First-principles data

tetragonal Fe-Mn-Ga compound Fe2MnGa (space group P4/mmm) was studied in DFT-r2SCAN, where its density equals 7.78 g/cm^3, its decomposition energy (negative if stable) equals 24 meV atom⁻¹, its cohesive energy equals 3.96 eV per atom and its total density of states (TDOS) at EF equals 0.57 per eV per atom. AgHCl3 (space group Pnma) was studied in DFT-PBEsol, where its density equals 3.39 g/cm^3 and its total density of states (TDOS) at EF equals 0.42 per eV per atom. tetragonal Mn-Ir-Pt compound Mn2IrPt (space group I4/mmm) was studied in DFT-r2SCAN, where its density equals 14.60 g/cm^3, its decomposition energy (negative if stable) equals 53 meV atom⁻¹, its cohesive energy equals 5.38 eV per atom and its total density of states (TDOS) at EF equals 0.89 per eV per atom. cubic CsF2 (cesium fluoride) (space group Pa-3) was studied in DFT-r2SCAN, where its density equals 3.48 g/cm^3 and its cohesive energy equals 2.78 eV per atom. orthorhombic AgLuOSe (space group Pmn2_1) was studied in r²SCAN+rVV10, where its density equals 8.97 g/cm^3, its decomposition energy (negative if stable) equals 49 meV atom⁻¹ and its cohesive energy equals 5.45 eV per atom. When AlH3 (R-3c) is measured, the density is 1.48 g/cm³ and the cohesive energy is 2.67 eV per atom. AlH3 (space group Fd-3m) was studied in DFT-r2SCAN, where its density equals 1.09 g/cm^3, its decomposition energy (negative if stable) equals 10 meV atom⁻¹ and its cohesive energy equals 2.71 eV per atom. monoclinic BiAc2O3Br3 (space group C2/m) was studied in DFT-r2SCAN, where its density equals 7.58 g/cm^3, its decomposition energy (negative if stable) equals -17 meV atom⁻¹ and its cohesive energy equals 5.06 eV per atom. Within DFT-PBE, trigonal BaZn2As2 (barium zinc arsenide) (space group P-3m1) is found to have a density of 5.64 g/cm^3 and a cohesive energy of 2.67 eV per atom.